Simulation summary

RPBE at r²SCAN's lattice run on hexagonal La2O3 (space group P-3m1), Si on La's site next to interstitial H, charge 0, Cs symmetry, local vibrational mode: the 2nd highest of 7 finished: harmonic wavenumber (70-site cell, one k-point) = 881 cm-1
r2SCAN run on tetragonal rutile stannic oxide, Si_Sn, charge 0, D2h symmetry, local vibrational mode: the 2nd highest of 3, mostly of atoms other than the defect's Si, in a phonon gap (remark: its lab check passed, but had no case like this; may lie within the host's longitudinal optical band) finished: harmonic wavenumber = 402 cm-1
r²SCAN+rVV10 run on amorphous InGaZnO4 with 6.9 OH per nm², band of the bend of OH bonded to Ga and W (the 3rd highest in wavenumber of 3 such; one mode per cell) at the reacting site after the step O-WF5* + H2O → O-WF4(OH)* + HF (earlier: WF6 binds at O-H and loses F as HF), 1.2 nm² cell (remark: such values missed their lab check in r2SCAN+rVV10; one small patch, and a learned potential made the glass; the product may have lower forms) finished: harmonic wavenumber = 513 cm-1
PBEsol run on α-cristobalite SiO2(101) with 4.9 single silanols per nm², band of the antisymmetric deformation of CH3 bonded to O (4 modes per cell) at the reacting site after the step O-Hf(OMe)3* + H2O → O-Hf(OH)(OMe)2* + MeOH (earlier: Hf(OMe)4 monomer binds at O-H and loses OMe as MeOH), 1.6 nm² cell (remark: such values missed their lab check in r2SCAN+rVV10; the product may have lower forms) finished: harmonic wavenumber (intensity-weighted mean) = 1423 cm-1
rev-vdW-DF2 run on surface-hydroxylated α-Al₂O₃(0001) with bridge-bonded OH at an areal density of 15.3 nm⁻², band of the bend of OH bonded to two Al (the 2nd highest in wavenumber of 3 such; one mode per cell) at the reacting site after the step O-H* + SiPh(OMe)3 → O-SiPh(OMe)2* + MeOH, 1.4 nm² supercell (remark: such values missed their lab check in r2SCAN+rVV10; the product may have lower forms) finished: harmonic wavenumber = 880 cm-1
HSE06 at r²SCAN's lattice run on ferroelectric orthorhombic hafnia, C_O-V_O complex, charge -2, at a 4-fold site of O, C1 symmetry, local vibrational mode: the only one (remark: its lab check passed, but had no case like this; may lie within the host's longitudinal optical band) finished: harmonic wavenumber = 836 cm-1
HSE06 at r²SCAN's lattice run on zinc-blende gallium(III) arsenide (space group F4̄3m, No. 216), Mg_Ga-O_As complex, charge 0, Cs symmetry, local vibrational mode: the 2nd highest of 4 finished: harmonic wavenumber (64-site cell, one k-point) = 455 cm-1
PBEsol at r²SCAN's lattice run on 3C-SiC (space group F-43m), O on C's site next to interstitial H, 3C polytype, charge +1, C2v symmetry, local vibrational mode: the highest of 3 finished: harmonic wavenumber (90-site cell, one k-point) = 1909 cm-1
rev-vdW-DF2 run on clean (111) surface of iridium, band of the skeletal bend at CH bonded to two C and Ru (the higher in wavenumber of 2 such; one mode per cell) at the reacting site after the step Ru(EtCp)2 → C14H17Ru* + H* (Ru(EtCp)2 dissociates at a C-H bond of an ethyl's CH3), 1.0 nm² supercell (remark: such values missed their lab check in r2SCAN+rVV10; the product may have lower forms) finished: harmonic wavenumber = 886 cm-1
PBEsol run on β-Si3N4(0001) with 6.0 NH2 and 6.0 NH per nm², band of the antisymmetric N-H stretch of weakly hydrogen-bonded NH2 bonded to Hf and Si (one mode per cell) at the reacting site before the step N-Hf(NH2)(NMe2)2* + NH3 → N-Hf(NH2)2(NMe2)* + HNMe2 (earlier: Hf(NMe2)4 binds at N-H and loses NMe2 as HNMe2, then NH3 replaces the grafted group's NMe2 with NH2, releasing HNMe2), 1.5 nm² cell (remark: such values missed their lab check in r2SCAN+rVV10) finished: harmonic wavenumber = 3446 cm-1
r²SCAN+rVV10 run on dimerized Si(100) slab (2×1 reconstruction, one terminal H per dimer atom), band of the bend of SiH bonded to three Si (6 modes per cell) at the reacting site after the step Si-H* + Mo(NtBu)2(NMe2)2 → Si-Mo(NtBu)2(NMe2)* + HNMe2, 1.2 nm² supercell (remark: the product may have lower forms) finished: harmonic wavenumber (intensity-weighted mean) = 630 cm-1, harmonic wavenumber with D in place of H = 464 cm-1
HSE06 at r²SCAN's lattice run on C-type yttria, N_O-V_Y complex, charge +4, C1 symmetry, local vibrational mode: the highest of 6, mainly a stretch of O-N (remark: its lab check passed, but had no case like this) finished: harmonic wavenumber = 1535 cm-1
PBEsol at r²SCAN's lattice run on ZB indium(III) phosphide, C_P-Se_P complex, charge 0, Cs symmetry, local vibrational mode: the highest of 3, mainly a stretch of In-C finished: harmonic wavenumber (64-site cell, one k-point) = 529 cm-1
PBEsol at r²SCAN's lattice run on zinc-blende ZnSe (space group F4̄3m, No. 216), Li_Zn-Li_Zn complex, charge 0, Cs symmetry, local vibrational mode: the 2nd highest of 4 finished: harmonic wavenumber (64-site cell, one k-point) = 411 cm-1
r2SCAN run on zinc-blende gallium(III) phosphide (space group F4̄3m, No. 216), N_P-Te_P complex, charge +1, Cs symmetry, local vibrational mode: the highest of 3, mainly a stretch of Ga-N finished: harmonic wavenumber = 517 cm-1, harmonic wavenumber (64-site cell, one k-point) = 513 cm-1, harmonic wavenumber (¹⁵N in place of ¹⁴N at the defect's N) = 501 cm-1
rev-vdW-DF2 run on clean (111) surface of rhodium, band of the antisymmetric Rh-N stretch of N bonded to two C and two Rh (mixed with the skeletal bend at N bonded to two C and two Rh; one mode per cell) at the reacting site after the step SiMe3(NMe2) → SiMe3* + NMe2*, 1.0 nm² supercell (remark: such values missed their lab check in r2SCAN+rVV10; the product may have lower forms) finished: harmonic wavenumber = 409 cm-1
r2SCAN run on cubic zinc sulphide, S_Zn, charge +1, Cs but nearly C2v symmetry, local vibrational mode: the 3rd highest of 3, mostly of atoms other than the defect's S, in a phonon gap (remark: its lab check passed, but had no case like this) finished: harmonic wavenumber = 249 cm-1, harmonic wavenumber (64-site cell, one k-point) = 247 cm-1, harmonic wavenumber (³⁴S in place of ³²S at the defect's S) = 248 cm-1
PBEsol run on Ru(0001), with a quarter layer of O in hcp hollows (2×2), band of the antisymmetric Ru-O stretch of O bonded to Al and three Ru (one mode per cell) at the reacting site after the step AlMe3 → AlMe2* + Me*, 1.0 nm² cell (remark: such values missed their lab check in r2SCAN+rVV10; the product may have lower forms) finished: harmonic wavenumber = 328 cm-1
r2SCAN run on bixbyite In2O3 (space group Ia-3), Mo on In's site next to Si on In's site, charge +2, C1 symmetry, local vibrational mode: the 3rd highest of 4 found about its light atoms (remark: its lab check passed, but had no case like this) finished: harmonic wavenumber = 735 cm-1, harmonic wavenumber (³⁰Si in place of ²⁸Si at the defect's Si) = 727 cm-1
r2SCAN run on wurtzite gallium(III) nitride (space group P6₃mc, No. 186), Al_Ga-Nᵢ complex, charge +1, Cs symmetry, local vibrational mode: the 4th highest of 6, shared by the defect's Al and N, in a phonon gap (remark: its lab check passed, but had no case like this) finished: harmonic wavenumber = 428 cm-1, harmonic wavenumber (¹⁵N in place of ¹⁴N at the defect's N) = 423 cm-1, harmonic wavenumber (¹⁵N in place of ¹⁴N at an N 1.27 Å from the defect's N) = 424 cm-1
RPBE at r²SCAN's lattice run on wurtzite ZnO (space group P63mc), Ga on Zn's site next to N on O's site, charge 0, Cs symmetry, local vibrational mode: the highest of 4, mainly a stretch of Ga-N (remark: its lab check passed, but had no case like this) finished: harmonic wavenumber = 724 cm-1